{"compound": "MoFePtNi (110) surface", "space_group": "P4mm, no. 99", "system": "film thickness 3.8 Å", "method": "GGA-PBE", "surface energy [J/m2]": 2.18}
{"compound": "α-tungsten diphosphide (100) surface", "system": "film thickness 11.1 Å", "method": "GGA-PBE", "remark": "doubtful: it includes the strain energy of another functional's geometry", "surface energy [J/m2]": 1.55}
{"compound": "Ti2TaW3 (11-20) surface", "space_group": "P3m1, no. 156", "system": "film thickness 4.5 Å", "method": "PET-OMAD-S (machine-learned potential)", "surface energy [J/m2]": 2.66}
{"compound": "Sc3Ga2N5", "space_group": "I4/mmm", "system": "(110) surface, 8.8 Å film", "method": "PET-OMat-S (machine-learned potential)", "surface energy [J/m2]": 0.93}